Computed values

| Crystal | Case | Functional | Remark | Result |
|---|---|---|---|---|
| one-layer GaInSeTe2 sheet isostructural with α-In2Se3, atomic layers Te-Ga-Se-In-Te counted from the bottom | polar form = the one with the fourfold metal at the bottom, this one polar too but AbBaC-stacked, on a lattice relaxed for itself | r2SCAN+rVV10 | not checked against measurements; the gap closes away from the polar form, so it's sensitive to the k-mesh | energy relative to the polar form 18.50 meV per 5-atom cell |
| single-layer α-In2Se3-structured AlInSe3 with atomic planes Se/Al/Se/In/Se from the bottom up | reversed form (fourfold metal above) on the polar form's lattice, polar form being the one with its fourfold metal below | HSE06 on r2SCAN+rVV10 geometries | not checked against measurements | energy relative to the polar form 109.50 meV per 5-atom cell; voltage of the top-side vacuum with respect to the bottom-side vacuum 1.609 V |